r²SCAN+rVV10 predicts that Na3AuTe2 [Ibam] has a volumetric mass density of 4.70 g/cm^3 and a cohesive energy of 2.86 eV atom⁻¹.
r²SCAN+rVV10 gives Mn4CrO5(OH)5 [Cm] a volumetric mass density of 4.04 g/cm^3, a ΔE vs. competing phases of 51 meV atom⁻¹ and a cohesive energy of 4.64 eV atom⁻¹.
r2SCAN meta-GGA predicts that KTa4O9F3 [P213] has a volumetric mass density of 5.42 g/cm^3, a ΔE vs. competing phases of 23 meV atom⁻¹ and a cohesive energy of 6.76 eV atom⁻¹.
r²SCAN+rVV10 gives Na₂ZnBr₄ [Pmn2₁] a volumetric mass density of 3.56 g/cm^3 and a cohesive energy of 2.83 eV atom⁻¹.
r²SCAN+rVV10 predicts that LaTiN₂ [R3̄m] has a volumetric mass density of 6.94 g/cm^3, a ΔE vs. competing phases of 175 meV atom⁻¹, a cohesive energy of 6.31 eV atom⁻¹ and a density of states at the Fermi energy of 0.30 per eV per atom.
r2SCAN meta-GGA predicts that KYSiS4 [P21] has a volumetric mass density of 2.72 g/cm^3, a ΔE vs. competing phases of -38 meV atom⁻¹ and a cohesive energy of 4.71 eV atom⁻¹.
r²SCAN+rVV10 predicts that Cs₃BSb₂ [P2₁/c] has a volumetric mass density of 3.85 g/cm^3, a ΔE vs. competing phases of 166 meV atom⁻¹ and a cohesive energy of 2.72 eV atom⁻¹.
r2SCAN meta-GGA predicts that NaAlS₂ [I4/mcm] has a volumetric mass density of 2.37 g/cm^3, a ΔE vs. competing phases of 44 meV atom⁻¹ and a cohesive energy of 4.02 eV atom⁻¹.
r2SCAN meta-GGA predicts that CsUVO₆ [Pbcm] has a volumetric mass density of 5.16 g/cm^3, a ΔE vs. competing phases of 69 meV atom⁻¹ and a cohesive energy of 5.97 eV atom⁻¹. When CsUVO6 (margaritasite, P21/c) is measured, the density is 5.51 g/cm³.
r²SCAN+rVV10 predicts that ordered Mg₀.₅Zn₀.₅Te [Pmn2₁] has a volumetric mass density of 4.67 g/cm^3, a ΔE vs. competing phases of 16 meV atom⁻¹ and a cohesive energy of 2.89 eV atom⁻¹.
r2SCAN meta-GGA predicts that Cs₃Tl(TeO₃)₂ [P3] has a volumetric mass density of 5.18 g/cm^3, a ΔE vs. competing phases of 21 meV atom⁻¹ and a cohesive energy of 3.58 eV atom⁻¹.
vdW-DF-cx gives KBa₂Se₂Cl [P3m1] a volumetric mass density of 4.01 g/cm^3 and a ΔE vs. competing phases of 88 meV atom⁻¹.